Computed values

InGaZnO4 (P2/m), vacancy of In next to interstitial H, Ga and Zn ordered in rows, charge -2, Cs symmetry, local vibrational mode: the highest of 3, mainly a stretch of O-H by DFT (r2SCAN) -> wave number within the harmonic approximation 3590 cm⁻¹, harmonic LVM frequency ω after D-for-H substitution at the defect 2613 cm⁻¹, harmonic frequency ω with an O atom 0.98 Å away from the defect's H labeled as ¹⁸O instead of ¹⁶O 3578 cm⁻¹